{"formula": "RuAl (ruthenium aluminide)", "sg": "Pm3̄m", "case": "B bound to the Al vacancy", "xc": "r²SCAN+rVV10 on rescaled r²SCAN geometries", "remark": "not checked against measurements; the lone vacancy reconstructs, with one Ru atom moved from its own site to a site of Al", "base-10 logarithm of the number of vacancies per host atom needed to bind half of the boron atoms at 100 °C": -37.0, "base-10 logarithm of the number of vacancies per host atom needed to bind half of the boron atoms at 400 °C": -20.6, "base-10 logarithm of the number of vacancies per host atom needed to bind half of the boron atoms at 800 °C": -13.1}